Computed values

Crystal & Functional & Remark & Log10 of the desorption rate constant in s⁻¹ (200 °C) & Log10 of the desorption rate constant in s⁻¹ (300 °C) & Log10 of the desorption rate constant in s⁻¹ (400 °C) \\
\hline
MoOCl4 adsorbate on Mo(110) & detailed balance with unit sticking on optB88-vdW//rev-vdW-DF2 & the same calculation in rev-vdW-DF2 missed its lab check on binding energies; some starts fell apart, so it may be short-lived & -45.6 & -34.7 & -27.0 \\